Simulation summary

At the r2SCAN level, the (12-32) surface of LaY2B6 (R-3m) shows a γ_surf of 1.48 J/m^2. At the r2SCAN level, the (010) ordered In0.5Al1.5O3 surface (Pna2_1) shows a γ_surf of 1.65 J/m^2. At the r2SCAN level, the (001) Al16HgO32Sn7 surface (Pm) shows a γ_surf of 0.91 J/m^2. At the r2SCAN level, the (010) LiMo6Se8Y surface (P1) shows a γ_surf of 0.34 J/m^2. At the r2SCAN level, the (01-15) Fe9Zn surface (R-3m) shows a γ_surf of 2.26 J/m^2. At the r2SCAN level, the (100) rock-salt GeTh surface shows a γ_surf of 0.94 J/m^2. According to r2SCAN+rVV10, the (111) surface of Mg30SiTe32 (Cm) has a γ_surf of 0.47 J/m^2. At the r2SCAN level, the (11-20) AuTe2Y surface (P3m1) (remark: perhaps lowered by a distortion) shows a γ_surf of 0.35 J/m^2. According to r2SCAN, the (211) GeTi surface (Pnma) has a γ_surf of 1.39 J/m^2. According to r2SCAN, the (11-2) Be12Cu8Sc4Zn3Zr2 surface (C2/m) has a γ_surf of 1.99 J/m^2. According to r2SCAN, the (010) Ba31CaN32SiTi7 surface (P1) has a γ_surf of 0.62 J/m^2. At the r2SCAN level, the (211) ordered Pt3Ge0.5Si0.5 surface (I-42m) shows a γ_surf of 1.51 J/m^2.